Computed values

Calculations on a (001) slab of ZnAs₂ (zinc diarsenide) (No. 14) (7.8 Å thick film) with optB88-vdW (remark: doubtful: it includes the strain energy of another functional's geometry) yield a surface energy per unit area of 0.69 J/m².

With vdW-DF-C09, we obtain for the (110) surface of Rh5Cu (C2/m) (10.2 Å film) (remark: doubtful: it includes the strain energy of another functional's geometry) a surface energy per unit area of 3.15 J/m².